{"formula": "OH(ads) on Rh(111) precovered with cyclopentadienyl (Cp) groups at 1.3 per nm²", "case": "1.57 nm² of surface per periodic cell", "xc": "RPBE//rev-vdW-DF2", "remark": "the same calculation in rev-vdW-DF2 missed its lab check on clean surfaces; the clean surface's cell may differ in width", "E_ads − E_ads(clean surface), positive if weaker [eV]": -0.08}
{"formula": "NH3 adsorbed on the (211) face of iridium with an existing adlayer of 1.6 acac/nm²", "case": "1.82 nm² cell, acac: acetylacetonate", "xc": "rev-vdW-DF2", "remark": "this method missed its lab check on clean surfaces; the layer rearranges into a lower form than its reference; the search may have missed a lower arrangement of the layer; the clean surface's cell may differ in width", "E_ads − E_ads(clean surface), positive if weaker [eV]": 0.01}
{"formula": "atomic N adsorbed on Ru(0001) precovered with 1.3 cod per nm²", "case": "1.59 nm² cell, cod: 1,5-cyclooctadiene", "xc": "rev-vdW-DF2", "remark": "this method missed its lab check on clean surfaces; the clean surface's cell may differ in width", "E_ads − E_ads(clean surface), positive if weaker [eV]": 0.00}
{"formula": "Mo(C5H7O2)3 adsorbed on Zn-modified Mo(110) (14.3 Zn adatoms per nm²)", "case": "1.75 nm² cell, acac: acetylacetonate", "xc": "optB88-vdW//rev-vdW-DF2", "remark": "the same calculation in rev-vdW-DF2 missed its lab check on clean surfaces; it binds differently on the clean surface", "E_ads − E_ads(clean surface), positive if weaker [eV]": 5.60}